According to r2SCAN+rVV10, Li2TlBi in Fm-3m has a calculated least direct gap of 0.06 eV.
According to r2SCAN meta-GGA, Cs4SiBr3 in I-43m has a bulk modulus of 9 GPa.